First-principles data

We ran DFT (r2SCAN) on AuGaO2 in P63/mmc, hexagonal (at 300 K) and found that its median free path (heat carriers) is 70 nm, its median speed (heat carriers) is 2.7 km/s and its median lifetime (heat carriers) is 27 ps. When ZnMnSnO4 in P4122, tetragonal (at 300 K) is calculated with r2SCAN+U, the median free path (heat carriers) is 110 nm, the median speed (heat carriers) is 3.1 km/s and the median lifetime (heat carriers) is 27 ps. When P-Cu2WS4 (at 600 K) is calculated with r2SCAN+rVV10, the median free path (heat carriers) is 25 nm, the median speed (heat carriers) is 2.3 km/s and the median lifetime (heat carriers) is 9.7 ps. We ran DFT (r2SCAN) on Ag2AlCr2S6 in C2/m (at 300 K) and found that its median free path (heat carriers) is 28 nm, its median speed (heat carriers) is 3.3 km/s and its median lifetime (heat carriers) is 7.3 ps. We ran DFT (r2SCAN) on HfTeO5 in C2/c, monoclinic (at 600 K) and found that its median free path (heat carriers) is 16 nm, its median speed (heat carriers) is 4.0 km/s and its median lifetime (heat carriers) is 3.6 ps. When rocksalt NiO (at 600 K) is calculated with r2SCAN+U, the median free path (heat carriers) is 44 nm, the median speed (heat carriers) is 3.7 km/s and the median lifetime (heat carriers) is 11 ps. When MgCdO2 in Cm (at 600 K) is calculated with DFT (r2SCAN), the median free path (heat carriers) is 21 nm, the median speed (heat carriers) is 2.9 km/s and the median lifetime (heat carriers) is 9.3 ps. When orthorhombic perovskite BaZrS3 (at 300 K) is calculated with r2SCAN+rVV10, the median free path (heat carriers) is 6.7 nm, the median speed (heat carriers) is 2.8 km/s and the median lifetime (heat carriers) is 1.9 ps. When La4FeOS6 in Cm, monoclinic (at 600 K) is calculated with DFT (r2SCAN), the median free path (heat carriers) is 3.7 nm, the median speed (heat carriers) is 1.7 km/s and the median lifetime (heat carriers) is 2.2 ps. When Ca8P5Cl in I-4 (at 300 K) is calculated with DFT (r2SCAN), the median free path (heat carriers) is 11 nm, the median speed (heat carriers) is 2.9 km/s and the median lifetime (heat carriers) is 3.4 ps. We ran r2SCAN+U on FePO4·H2O in C2/c, monoclinic (at 300 K) and found that its median free path (heat carriers) is 23 nm, its median speed (heat carriers) is 3.3 km/s and its median lifetime (heat carriers) is 6.6 ps. We ran DFT (r2SCAN) on CaGe(BO3)2 in R-3, rhombohedral (at 300 K) and found that its median free path (heat carriers) is 47 nm, its median speed (heat carriers) is 4.2 km/s and its median lifetime (heat carriers) is 9.5 ps. We ran DFT (r2SCAN) on Sr6CdSn(BO3)6 in R-3, rhombohedral (at 300 K) and found that its median free path (heat carriers) is 24 nm, its median speed (heat carriers) is 2.9 km/s and its median lifetime (heat carriers) is 6.3 ps. We ran DFT (r2SCAN) on Sr2FeCrAsO3 in P4/nmm, tetragonal (at 600 K) and found that its median free path (heat carriers) is 17 nm, its median speed (heat carriers) is 2.7 km/s and its median lifetime (heat carriers) is 5.6 ps. We ran r2SCAN+U on NiCr2TiO6 in R3, rhombohedral (at 600 K) and found that its median free path (heat carriers) is 32 nm, its median speed (heat carriers) is 4.3 km/s and its median lifetime (heat carriers) is 6.2 ps. When SrB2S4 in P21/c (at 300 K) is calculated with DFT (r2SCAN), the median free path (heat carriers) is 20 nm, the median speed (heat carriers) is 2.4 km/s and the median lifetime (heat carriers) is 8.2 ps.